the learned potential PET-MAD, at its own relaxed structure and not DFT's gives Ca2AcCu2Si2 (Immm) a volume in a learned potential, at its own relaxed structure of 23.93 Å³ per atom, a formation energy in a learned potential, at its own relaxed structures of -0.427 eV per atom and an energy above rivals in a learned potential, at its own relaxed structures of 60 meV per atom.
r2SCAN+rVV10 gives BaCN2 (Pnnm) a formation energy of -0.97 eV/atom. Measurements on BaCN2 (phase not stated) find a formation enthalpy of -63.8 kcal/mol (298 K).
DFT (r2SCAN) predicts that the (331) facet of NiGaSi (F-43m) (no spin) has a surface energy of 1.49 J/m2.
DFT (r2SCAN) predicts that Ir2MnGe (Fm-3m) has a volume of 14.0 Å³/atom.